Simulation summary

Within PET-OMat-S (machine-learned potential), Zr3NbGa2C2 (P3m1) is found to have a formation energy of -0.7 eV/atom. TaNi₂Ga (#225) was studied in DFT (PBEsol), where its formation energy equals -0.4 eV/atom. Within LAK, Al₆P₃As₂Sb (#156) (remark: doubtful: it includes the strain energy of another functional's geometry) is found to have a formation energy of -0.5 eV/atom. Li2CuVS3Se (Cm) was studied in DFT (PBEsol), where its formation energy equals -0.9 eV/atom.